Crystal  Symmetry  Functional  Mean energy of a set of vacancies [eV]
ZrRu₂  P6₃/mmc  r²SCAN  2.14
Co₃NiSi₈  Pm3̄m  r²SCAN  1.98
elemental silver  -  r²SCAN  0.87
YCoSi  P4/nmm  r²SCAN  2.11
DyGa₃  R3̄m  r²SCAN  0.94
LaIn4  Imma  r²SCAN  0.67
Mn₂VGe  Fm3̄m  r²SCAN  0.52
LiYSi  P6̄2m  r²SCAN  2.18
Re₃Co  P6₃/mmc  r²SCAN  3.18
W₂CuAl₅  P4̄m2  r²SCAN  2.12
Hf₂Ge  I4/mcm  PBEsol  3.26
Th  Fm-3m  r²SCAN  2.24
La3Ni2Si3  Cmcm  r²SCAN  1.52
WMo  Cmmm  r²SCAN  3.39
MnCo₃Ge₂  P3̄m1  r²SCAN  0.62
Mg₁₆GaAl₁₂  I4̄3m  r²SCAN  0.61
NdThCo₄  Pmmm  r²SCAN  1.79
FeCuAl  P4/nmm  r²SCAN  1.12
Ni₇Ge₄  Imm2  r²SCAN  0.10
InSn2Bi  Pmmn  r2SCAN+rVV10  0.63
MnIr₃  P6₃/mmc  r²SCAN  1.83
Sc₃Ni₂Si₃  Cmcm  r²SCAN  2.02
Nb₂Cu₃Sb₄  P6₃/mmc  r²SCAN  0.95
FePd₇  I4/mmm  r²SCAN  1.25
Fe₃Zn₂  P1̄  r²SCAN  1.36
GdGa₃  P6₃/mmc  r²SCAN  1.24
BaSrAuGe3  Fmmm  r²SCAN  1.47
La₃Ni₃Si₇  Amm2  r²SCAN  1.28
FeCo₇  Fm3̄m  r²SCAN  1.85
NbMnGe  P-62m  r²SCAN  1.56
V₈Ru  I4/mmm  r²SCAN  2.81
SrCaAl4  F-43m  r²SCAN  1.21